Simulation summary

Crystal  Symmetry  Method  Result
ordered YMg<sub>0.5</sub>Zn<sub>1.5</sub>Pt<sub>2</sub>  P-4m2  DFT-r2SCAN  mean atomic volume 18.4 A^3/atom
Al<sub>2</sub>CuSe<sub>4</sub>  P-42m  DFT-r2SCAN  V<sub>zz</sub>(Cu) 1.26 ×10²¹ V/m²; EFG asymmetry (Cu) 0.00; abs(C<sub>Q</sub>) for Cu 6.68 MHz; max. NQR freq. (Cu) 3.34 MHz; V<sub>zz</sub>(Al) -0.26 ×10²¹ V/m²; EFG asymmetry (Al) 0.54